DFT results

According to r2SCAN, Ag2B2SeTe3 (C2) (+3% (001) biaxial strain) (remark: without LO-TO splitting) has a highest optical phonon frequency at Γ of 524 cm^-1.
According to TM, Ag2TeBr6 (R-3) (remark: doubtful: it includes the strain energy of another functional's geometry) has a heat of formation of -0.50 eV/atom.
At the r2SCAN level, corundum V2O3 (R-3c) (+2% biaxial strain in the (11-20) plane, other dimensions held) (remark: doubtful) shows a strain energy per atom of 11.99 meV/atom and an average in-plane stress (tensile positive) of 9.363 GPa.
According to HISS, Ba3AlO5 (I4/mcm) has an atomic volume of 16.6 Å³/atom.